Compound; Space group; Theory; Remark; Excess enthalpy over a mechanical mixture of Fm-3m Cs2AgInCl6 and Fm-3m Cs2AgInF6 [meV atom⁻¹]
InAgCs2Cl2F4; I4/mmm, tetragonal; DFT-LDA; doubtful: it includes the strain energy of another functional's geometry; 49.80